First-principles data

diffusion of the pair of substitutional P and a vacancy on Al sites along the Σ11 (113)[1-10] symmetric tilt grain boundary in L12 Al3Sc by r²SCAN (remark: not checked against measurements) -> defect segregation energy, E_seg, from the Al3Sc bulk to the boundary (negative for attraction) -0.65 eV